At the r²SCAN level, Be2SnGeAs4 (I-4) shows a V_zz at the Sn nucleus of 0.073 ×10²¹ V/m², an electric field gradient asymmetry η at the tin nucleus of 0.00, a V_zz at the Ge nucleus of 0.86 ×10²¹ V/m², an electric field gradient asymmetry η at the germanium nucleus of 0.00, a size of the Ge NMR quadrupolar coupling C_Q of 4.08 MHz and a highest-frequency Ge NQR line of 0.680 MHz.
According to r²SCAN, BaReO4F (C2/m) has an avg. Bader vol. (Ba) of 25.8 Å³, an avg. Bader vol. (Re) of 11.3 Å³, an avg. Bader vol. (O) of 18.7 Å³ and an avg. Bader vol. (F) of 17.1 Å³.
According to r²SCAN, Au4BiSb (Amm2) has a n(Au 5d) per atom summed over filled states of 9.7, a normalized first moment of the occupied Au 5d projected density of states about E_F of -4.38 eV, a n(Bi 6s) per atom summed over filled states of 1.9, a normalized first moment of the occupied Bi 6s projected density of states about E_F of -10.99 eV, a n(Bi 6p) per atom summed over filled states of 3.3 and a normalized first moment of the occupied Bi 6p projected density of states about E_F of -3.41 eV.
According to r²SCAN, ScZrAg4 (P4/mmm) has a plasma frequency ω_p of 2.92 eV, a r.m.s. Fermi speed of 4.59 ×10⁵ m/s, a ρ_0λ product of 28.6 ×10⁻¹⁶ Ω m², a plasma frequency along the direction where it is lowest of 1.44 eV, a highest plasma frequency ω_p in any direction of 3.43 eV and a resistivity scaling figure of merit ρλ for the best axis of 21.3 ×10⁻¹⁶ Ω m².
According to r²SCAN, Ca2Ni2Cu (Immm) has a Ni–Cu nearest-neighbor distance of 2.44 Å and a Ca–Ni nearest-neighbor distance of 2.93 Å.
At the r²SCAN level, AlCr5S8 (F-43m) shows a bulk modulus B of 95 GPa.
At the r²SCAN level, Na2CaCdF6 (P21/c) shows a cell volume per atom of 14 Å³ per atom.
At the r²SCAN level, Ti4Bi2P (I4/mcm) (remark: metallic, and in good metals electrons carry most of the heat) shows a Pugh's ratio B/G of 1.69, a P-wave velocity V_P of 4.51 km/s, a sound velocity v_T (shear mode) of 2.60 km/s, an average speed of sound of 2.88 km/s, a Debye temperature T_D of 321 K and a κ_L,min of 0.76 W m⁻¹ K⁻¹.